DFT results

| formula | case | functional | remark | result |
|---|---|---|---|---|
| gaseous SnCl2(C2H4) | name: dichloro(ethylene)tin | r²SCAN-D4//ωB97X-D3(BJ) | not checked against measurements | vertical ionization energy 9.21 eV; adiabatic ionization energy 8.77 eV; vertical electron affinity 0.72 eV; adiabatic electron affinity (the anion is in loosely held pieces) 1.45 eV; anion vertical detachment energy (the anion is in loosely held pieces) 1.87 eV |
| 4H-SiC(0001), with one OH on each top Si atom | ordered monolayer of the silanetriol C18H40O3Si (O-H* + R-Si(OH)3 → O-Si(OH)2R* + H2O, R = octadecyl), areal density 4.07 nm⁻², 1-molecule supercell | rev-vdW-DF2 | not checked against measurements; on the hexagonally stacked one of this polytype's two terraces; the silanes aren't cross-linked | reaction energy per molecule (from the uncoated surface and the gas, negative if favourable) -1.88 eV; reaction energy per area (from the uncoated surface and the gas, negative if favourable) -7.7 eV/nm² |
| gaseous TaCl5(thf)⁺ | doublet, cation of: pentachloro(tetrahydrofuran)tantalum | ωB97X-D3(BJ) | - | largest Cl-Ta-O angle 175 degrees |
| vacuum-separated ZrO2 (110) slab containing 7 cation planes and constructed from the non-centrosymmetric orthorhombic structure (space group Pca2_1) | polar axis: c, adsorbates: none | r²SCAN+rVV10 | not checked against measurements; the k-mesh can miss a band edge | electron affinity (from the bulk band edge, face with the higher vacuum level) 1.87 eV; electron affinity (from the bulk band edge, face with the lower vacuum level) 1.72 eV |